Relaxed structures from a DFT study of Re on Mo's site next to interstitial H in MoS2 (P63/mmc); 2H polytype, at the measured lattice

They can include metastable forms, forms that only their symmetry keeps from distorting, and reference structures, such as a clean host or a free molecule. Many lattices were held, and may come from another functional. Learned potentials proposed many of the starting structures, and made any amorphous part.

A supercell with the defect (1 H, 39 Mo, 1 Re and 80 S atoms), relaxed in r2SCAN:
121
Lattice="12.676 0 0 1.5845 -2.7444 -12.324 1.5845 13.7222 0" pbc="T T T"
S 6.366 -1.854 -10.864
S 4.746 0.957 -10.862
S 3.17 -1.826 -10.766
S 9.515 -1.836 -10.825
S 12.694 -1.824 -10.788
S 7.93 0.924 -10.832
S 11.097 0.918 -10.81
S 14.255 0.899 -10.786
S 3.162 3.662 -10.806
S 6.337 3.675 -10.818
S 9.505 3.666 -10.807
S 12.674 3.653 -10.798
S 4.753 6.409 -10.803
S 7.914 6.41 -10.798
S 11.086 6.402 -10.801
S 14.255 6.401 -10.804
S 9.502 9.141 -10.809
S 12.675 9.144 -10.808
S 3.18 9.161 -10.785
S 6.318 9.154 -10.785
Re 4.81 -0.878 -9.414
Mo 7.917 -0.918 -9.288
Mo 11.077 -0.912 -9.259
Mo 3.171 1.827 -9.259
Mo 6.332 1.832 -9.284
Mo 9.505 1.831 -9.261
Mo 4.751 4.574 -9.253
Mo 7.917 4.573 -9.251
Mo 3.164 7.31 -9.25
Mo 7.918 10.069 -9.26
Mo 11.086 10.063 -9.258
Mo 1.59 -0.93 -9.195
Mo 12.672 1.825 -9.241
Mo 11.087 4.573 -9.247
Mo 14.257 4.572 -9.247
Mo 6.33 7.321 -9.239
Mo 9.502 7.32 -9.246
Mo 12.67 7.317 -9.248
Mo 4.741 10.08 -9.194
Mo 14.249 10.058 -9.245
S 4.747 0.84 -7.763
S 7.852 11.928 -7.765
S 1.588 0.931 -7.681
S 7.909 0.909 -7.726
S 11.077 0.913 -7.696
S 6.329 3.642 -7.703
S 3.172 3.651 -7.699
S 9.5 3.654 -7.697
S 12.671 3.659 -7.691
S 4.747 6.398 -7.69
S 7.919 6.4 -7.691
S 11.086 6.403 -7.691
S 14.254 6.399 -7.692
S 3.145 9.12 -7.69
S 6.353 9.148 -7.681
S 12.662 9.147 -7.694
S 9.5 9.159 -7.701
S 11.064 11.896 -7.709
S 14.217 11.891 -7.693
S 4.58 11.796 -7.451
H 3.599 11.229 -6.638
S 1.581 -0.904 -4.612
S 4.754 -0.915 -4.623
S 7.922 -0.917 -4.634
S 11.094 -0.916 -4.629
S 3.171 1.829 -4.629
S 6.336 1.827 -4.635
S 9.509 1.827 -4.636
S 12.678 1.829 -4.631
S 1.586 4.575 -4.634
S 4.754 4.575 -4.634
S 7.924 4.574 -4.637
S 11.093 4.574 -4.637
S 3.171 7.321 -4.629
S 6.34 7.321 -4.63
S 9.508 7.32 -4.635
S 12.678 7.321 -4.633
S 4.761 10.056 -4.612
S 7.923 10.064 -4.63
S 11.094 10.063 -4.632
S 14.265 10.066 -4.626
Mo 1.585 0.922 -3.067
Mo 4.755 0.915 -3.073
Mo 7.924 0.915 -3.08
Mo 11.093 0.916 -3.077
Mo 3.171 3.661 -3.077
Mo 6.34 3.659 -3.082
Mo 9.508 3.659 -3.082
Mo 12.676 3.661 -3.08
Mo 1.585 6.404 -3.078
Mo 4.756 6.404 -3.077
Mo 7.925 6.403 -3.08
Mo 11.093 6.404 -3.081
Mo 3.17 9.148 -3.068
Mo 6.345 9.146 -3.067
Mo 9.51 9.149 -3.078
Mo 12.677 9.149 -3.075
Mo 4.755 11.894 -3.067
Mo 7.924 11.893 -3.073
Mo 11.092 11.893 -3.077
Mo 14.26 11.894 -3.068
S 3.172 1.835 -1.517
S 6.343 1.833 -1.525
S 9.507 1.831 -1.525
S 12.673 1.835 -1.52
S 1.583 4.576 -1.525
S 4.758 4.575 -1.525
S 7.925 4.573 -1.527
S 11.092 4.575 -1.526
S 3.17 7.315 -1.52
S 6.343 7.314 -1.52
S 9.51 7.317 -1.525
S 12.675 7.317 -1.524
S 1.583 10.062 -1.515
S 4.757 10.062 -1.512
S 7.929 10.063 -1.518
S 11.092 10.063 -1.522
S 3.169 12.812 -1.513
S 6.341 12.808 -1.516
S 9.509 12.809 -1.522
S 12.673 12.81 -1.519
